Simulation summary

clean (110) facet of W, tetrakis(dimethylamido)hafnium adsorbed on a full inhibitor layer of butanethiol (bound by BuSH → C4H9S* + ½ H2; 6.1 per nm²), less one molecule per cell,, 1.48 nm² periodic slab model by optB88-vdW//r²SCAN+rVV10 (remark: not checked against measurements; the reference layer relaxed to a lower form) → non-dissociative adsorption energy (negative if bound) -0.87 eV
(-111) facet of monoclinic HfO2 bearing 2.3 terminal and 2.3 bridging hydroxyl (OH) groups per square nanometer, tetrakis(dimethylamido)hafnium adsorbed on a full inhibitor layer of aniline (bound by aniline + OH* → C6H6N* + H2O; 4.6 per nm²), less one molecule per cell,, 1.31 nm² periodic slab model by transition-state theory on ωB97M-V//r²SCAN+rVV10 (remark: not checked against measurements; with estimated vibrations) → activation energy for molecular desorption from the Arrhenius equation at 250 °C 0.76 eV, 150 °C rate constant for desorption as the intact molecule, as log10(k/s⁻¹) 10.0, 250 °C rate constant for desorption as the intact molecule, as log10(k/s⁻¹) 11.8, 350 °C rate constant for desorption as the intact molecule, as log10(k/s⁻¹) 12.9
bare TiN(100), reaction [C8H17S]* + Ru(EtCp)2 → EtCp* + [C8H17S]Ru(EtCp) (Ru(EtCp)2 = bis(ethylcyclopentadienyl)ruthenium) at a full inhibitor layer of 1-octanethiol (bound by OctSH → C8H17S* + ½ H2; 5.6 per nm²), 1.78 nm² cell, gas at 10 Pa by transition-state theory on rev-vdW-DF2//r²SCAN+rVV10 (remark: not checked against measurements; from a constrained structure, not a true saddle; its electronic state is in doubt; the final products' energy is unknown; with estimated vibrations) → log10(net TOF / s⁻¹) at 150 °C, without competing reactions -155.3, log10(net TOF / s⁻¹) at 250 °C, without competing reactions -125.8, log10(net TOF / s⁻¹) at 350 °C, without competing reactions -105.8
α-cristobalite SiO2(101) with a surface Si-H density of 4.9 nm⁻², reaction Si-H* + Hf(MeCp)2Me(OMe) → Si-Hf(MeCp)2(OMe)* + CH4 (Hf(MeCp)2Me(OMe) = methoxo(methyl)bis(methylcyclopentadienyl)hafnium), 1.63 nm² periodic slab model by ωB97M-V//r²SCAN+rVV10 (remark: r2SCAN+rVV10 missed its lab check on barriers) → activation energy from the adsorbed state 1.97 eV, energy of the transition state with respect to the separated reactants 1.25 eV
clean (0001) facet of Ru, reaction Ru(tmm)(CO)3 → Ru(tmm)(CO)2* + CO* (Ru(tmm)(CO)3 = tricarbonyl(trimethylenemethane)ruthenium) at a full inhibitor layer of FC6H4NH2 (bound by FC6H4NH2 → C6H5NF* + ½ H2; 2.5 per nm²), 1.57 nm² periodic slab model by optB88-vdW//r²SCAN+rVV10 (remark: not checked against measurements; the inhibitors move aside, over an unknown barrier) → ΔE, separated reactants → adsorbed products -1.10 eV